DFT results

At the PBEsol (partly with r2SCAN force constants) + T-matrix and Boltzmann transport level, an aluminum interstitial defect in monoclinic Ga₂O₃ (net charge +3 per defect, number density 1 x 10^20/cm^3, scattering by free charge carriers excluded) (remark: the same calculation in r2SCAN missed its lab check on dopants that give free carriers; the defect's scattering is probably a little low) shows a mean phonon-defect scattering rate from the force-constant change alone (1.5 THz) of 15 ns⁻¹, a mean phonon-defect scattering rate from the force-constant change alone (2 THz) of 110 ns⁻¹, a mean phonon-defect scattering rate from the force-constant change alone (3 THz) of 190 ns⁻¹, a mean phonon-defect scattering rate from the force-constant change alone (4 THz) of 160 ns⁻¹ and a mean phonon-defect scattering rate from the force-constant change alone (6 THz) of 210 ns⁻¹. At the HSE06 (partly with r2SCAN force constants) + T-matrix and Boltzmann transport level, interstitial B in wurtzite BeO (P63mc) (charge +3, no free-carrier scattering, 1e20 defects/cm³) (remark: the same calculation in r2SCAN missed its lab check on dopants that give free carriers; the defect's scattering is probably a little low) shows a mean phonon-defect scattering rate from the force-constant change alone (3 THz) of 0.73 ns⁻¹, a mean phonon-defect scattering rate from the force-constant change alone (4 THz) of 3.8 ns⁻¹, a mean phonon-defect scattering rate from the force-constant change alone (6 THz) of 73 ns⁻¹, a mean phonon-defect scattering rate from the force-constant change alone (8 THz) of 67 ns⁻¹, a mean phonon-defect scattering rate from the force-constant change alone (12 THz) of 180 ns⁻¹ and a mean phonon-defect scattering rate from the force-constant change alone (16 THz) of 250 ns⁻¹. At the r2SCAN + T-matrix and Boltzmann transport level, a copper-for-gallium substitution in zinc blende GaSb (F4̄3m) (net charge -2 per defect, number density 1 x 10^20/cm^3, scattering by free charge carriers excluded) (remark: this method missed its lab check on dopants that give free carriers; the defect's scattering is probably a little low) shows a mean phonon-defect scattering rate from the force-constant change alone (0.5 THz) of 0.028 ns⁻¹, a mean phonon-defect scattering rate from the force-constant change alone (1 THz) of 0.67 ns⁻¹, a mean phonon-defect scattering rate from the force-constant change alone (1.5 THz) of 5.7 ns⁻¹, a mean phonon-defect scattering rate from the force-constant change alone (2 THz) of 12 ns⁻¹ and a mean phonon-defect scattering rate from the force-constant change alone (3 THz) of 0.80 ns⁻¹. According to r2SCAN + T-matrix and Boltzmann transport, interstitial F in 4H-SiC (P63mc) (4H polytype, charge +1, no free-carrier scattering, 1e20 defects/cm³) (remark: this method missed its lab check on dopants that give free carriers; the defect's scattering is probably a little low; rough, as an atom is too loosely held to be harmonic) has a mean phonon-defect scattering rate from the force-constant change alone (2 THz) of 0.050 ns⁻¹, a mean phonon-defect scattering rate from the force-constant change alone (3 THz) of 0.40 ns⁻¹, a mean phonon-defect scattering rate from the force-constant change alone (4 THz) of 4.0 ns⁻¹, a mean phonon-defect scattering rate from the force-constant change alone (6 THz) of 62 ns⁻¹, a mean phonon-defect scattering rate from the force-constant change alone (8 THz) of 100 ns⁻¹ and a mean phonon-defect scattering rate from the force-constant change alone (12 THz) of 66 ns⁻¹. At the r2SCAN + T-matrix and Boltzmann transport level, a chromium-for-gallium substitution in zinc indium gallium oxide ZnInGaO₄ (R3m) (ordered cell, 1 × 10²⁰ defects per cm³, each with charge +1 and 2 unpaired electrons, no phonon scattering by free carriers) (remark: this method missed its lab check on dopants that give free carriers; the defect's scattering is probably a little low; leaves out scattering by the defect's spin or reorientation; the real, disordered material conducts heat much less well) shows a mean phonon-defect scattering rate from the force-constant change alone (0.5 THz) of 0.0041 ns⁻¹. According to r2SCAN + T-matrix and Boltzmann transport, Au on Hf's site in monoclinic HfO2 (P21/c) (charge -3, Au relaxed off the site, like an interstitial beside a vacancy, no free-carrier scattering, 1e20 defects/cm³) (remark: this method missed its lab check on dopants that give free carriers; the defect's scattering is probably a little low; the host's anharmonic force constants fit less well than usual) has a mean phonon-defect scattering rate from the force-constant change alone (1.5 THz) of 61 ns⁻¹, a mean phonon-defect scattering rate from the force-constant change alone (2 THz) of 170 ns⁻¹, a mean phonon-defect scattering rate from the force-constant change alone (3 THz) of 120 ns⁻¹, a mean phonon-defect scattering rate from the force-constant change alone (4 THz) of 110 ns⁻¹, a mean phonon-defect scattering rate from the force-constant change alone (6 THz) of 140 ns⁻¹ and a mean phonon-defect scattering rate from the force-constant change alone (8 THz) of 160 ns⁻¹. According to r2SCAN + T-matrix and Boltzmann transport, an iron-for-aluminum substitution in zinc blende AlP (F4̄3m) (neutral charge state, spin moment 5 μB, defect density 1×10²⁰ cm⁻³) (remark: this method missed its lab check; leaves out scattering by the defect's spin or reorientation) has a mean phonon-defect scattering rate from the force-constant change alone (1 THz) of 0.038 ns⁻¹, a mean phonon-defect scattering rate from the force-constant change alone (1.5 THz) of 0.20 ns⁻¹, a mean phonon-defect scattering rate from the force-constant change alone (2 THz) of 0.66 ns⁻¹, a mean phonon-defect scattering rate from the force-constant change alone (3 THz) of 3.7 ns⁻¹, a mean phonon-defect scattering rate from the force-constant change alone (4 THz) of 14 ns⁻¹ and a mean phonon-defect scattering rate from the force-constant change alone (6 THz) of 33 ns⁻¹.